When glassy Zr60B25N15 is calculated with DFT (r2SCAN) (remark: a learned potential made the glass; the density missed its lab check), the mean coordination by solid-angle shells is 10.673 and the mean bond length by solid-angle shells is 2.817 Å.
We ran r²SCAN+rVV10 shifted to the HSE06 gap on K2UOS3 (space group Immm) and found that its direct absorption at 589 nm is 13 per μm.
When Fm-3m La(100) on I41md NbAs(001) is calculated with r²SCAN+rVV10 (remark: the work of separation and contact potential missed their lab checks), the work of separation is 2.12 J/m² and the contact potential is -1.56 eV.
When tetragonal MnV2O4 (space group I41/a) is calculated with r²SCAN+U shifted to the HSE06 gap, the refractive index at 589 nm (across c) is 2.22 and the refractive index at 589 nm (along c) is 2.34.
When RbNa2CrF8 (space group P-1) is calculated with r²SCAN+U, the net moment is 0.17 μB per atom.
When NaBa3Os2O9 (space group P63/mmc) is calculated with DFT (r2SCAN), the quadrupole coupling size (Os) is 112 MHz and the highest NQR line (Os) is 55.9 MHz.
We ran DFT (r2SCAN) on the Mössbauer hyperfine parameters of 197Au in Ca5Rh2Au (space group I4/mcm) and found that its quadrupole splitting (Au) is 0.36 mm/s, its field gradient Vzz (Au) is 3.42 ×10²¹ V/m² and its field gradient's asymmetry (Au) is 0.00.
We ran r²SCAN with HSE06 band edges on Ba-site La in BaGa2Ge2O8 (space group P21/c) (optimal growth conditions for forming the defect) (remark: further charges may be stable) and found that its formation energy with Fermi level at valence band top (charge +1) is -2.81 eV.
We ran DFT (r2SCAN) on SmCuCd (space group P-62m) and found that its energy of formation is -0.31 eV per atom.
We ran r²SCAN+rVV10 on YInSe3 (space group P3m1) and found that its rms displacement along one axis at 298 K (Y) is 0.105 Å, its rms displacement along one axis at 298 K (In) is 0.115 Å and its rms displacement along one axis at 298 K (Se) is 0.109 Å.
We ran r²SCAN with HSE06 band edges on Ba-site K in walstromite (BaCa2Si3O9) (optimal growth conditions for forming the defect) (remark: further charges may be stable) and found that its formation energy with Fermi level in mid gap is -0.66 eV.
When Cd4ZnTe5 (space group R3m) is calculated with HSE06 + spin-orbit coupling, the undoped Seebeck coefficient (a, 600 K) is -681 μV/K, the undoped Seebeck coefficient (c, 600 K) is -858 μV/K and the undoped Seebeck coefficient (c, 900 K) is -542 μV/K.